Calculated properties

* Sr2Zn2Sb2O in #194, B substituting for Zn, sublattice concentration 1/12: r²SCAN substitutional energy 2.06 eV
* gamma′-TaCo3, W-for-Ta substitution (W_{Ta}), sublattice concentration 1/8: PET-OMat-S (machine-learned potential) substitutional energy 0.67 eV
* stannite Cu2ZnGeSe4 in I-42m, Sn substituting for Zn, 1 in 4: HSE06 (remark: doubtful: it includes the strain energy of another functional's geometry) substitutional energy 2.28 eV
* β-MgMoO4 in C2/m, Cu-for-Mg substitution (Cu_{Mg}) (site 1 of 2), sublattice concentration 1/4: HSE06 (remark: doubtful: it includes the strain energy of another functional's geometry) substitutional energy 4.96 eV
* Li2TiTeO6 in R3, Ta-for-Ti substitution (Ta_{Ti}), sublattice concentration 1/4: PBEsol substitutional energy 0.52 eV
* Mg3HgS4 in Pmn21, Ag substituting for Mg (site 2 of 2), 1 in 12: PBEsol substitutional energy 3.77 eV
* Fe3Al2Ge in P6_3/mmc, Ru-for-Fe substitution (Ru_{Fe}), sublattice concentration 1/18: r2SCAN+rVV10 (remark: doubtful: it includes the strain energy of another functional's geometry) substitutional energy -0.27 eV
* L12 Pt3Ag in Pm-3m, Sn substituting for Ag, 1 in 8: PBEsol substitutional energy -1.47 eV
* CdHg2STe2 in Cm, Zn-for-Cd substitution (Zn_{Cd}), sublattice concentration 1/6: r2SCAN+D3(BJ)+SOC (remark: doubtful: it includes the strain energy of another functional's geometry) substitutional energy -0.06 eV
* UPt2Si2 in Fmmm, Nb-for-U substitution (Nb_{U}), sublattice concentration 1/6: PBEsol+D3(BJ)-ATM (remark: doubtful: it includes the strain energy of another functional's geometry) substitutional energy 1.02 eV
* stannite Cu2HgGeS4, Br-for-S substitution (Br_{S}), sublattice concentration 1/16: LDA (remark: doubtful: it includes the strain energy of another functional's geometry) substitutional energy 0.62 eV
* hcp Ag in P6_3/mmc, substitutional Hf impurity (Hf_{Ag}), sublattice concentration 1/36: MACE-MPA-0 (machine-learned potential) substitutional energy 0.34 eV
* β-Ga2Se3 in Cc, P substituting for Ga (site 2 of 2), 1 in 12: r²SCAN substitutional energy 2.62 eV
* Hf4BN2 in Cmcm, S-for-N substitution (S_{N}), sublattice concentration 1/12: PBEsol (remark: doubtful: two programs disagree under PBEsol) substitutional energy 1.86 eV
* L12 TiPd3, Ni-for-Ti substitution (Ni_{Ti}), sublattice concentration 1/8: MACE-MPA-0 (machine-learned potential) substitutional energy 2.13 eV
* LaRhGa5 in P4/mmm, In-for-Ga substitution (In_{Ga}) (12-fold site), sublattice concentration 1/20: optB88-vdW (remark: doubtful: it includes the strain energy of another functional's geometry) substitutional energy 0.18 eV
* Ca2LaAl9 in R-3m, Sr-for-La substitution (Sr_{La}), sublattice concentration 1/4: vdW-DF3-opt2 (remark: doubtful: it includes the strain energy of another functional's geometry) substitutional energy 0.74 eV
* C54 TiSi2 in Fddd, Mg substituting for Ti, 1 in 12: PET-OMat-S (machine-learned potential) substitutional energy 2.90 eV
* MgGeP2 in I-42d, Nb-for-Ge substitution (Nb_{Ge}), sublattice concentration 1/8: PBEsol substitutional energy 0.54 eV
* Mg3Nb6O11 in P-3m1, Er-for-Nb substitution (Er_{Nb}), sublattice concentration 1/12: SevenNet-l3i5 (machine-learned potential) substitutional energy -1.13 eV
* Sc9ZrAl2 in P4/mmm, Cd substituting for Al, 1 in 4: HSE06 substitutional energy 0.41 eV
* Fe4NiAl5 in P4/mmm, Au-for-Ni substitution (Au_{Ni}), sublattice concentration 1/4: PET-OMat-S (machine-learned potential) substitutional energy 0.70 eV
* monoclinic Nb6C5, Cd-for-Nb substitution (Cd_{Nb}) (site 2 of 2), sublattice concentration 1/18: PET-MAD-S 1.6 (machine-learned potential) substitutional energy 4.61 eV
* SrMg5Zn2 in Immm, Ag-for-Mg substitution (Ag_{Mg}) (10-fold site), sublattice concentration 1/15: r²SCAN substitutional energy -0.12 eV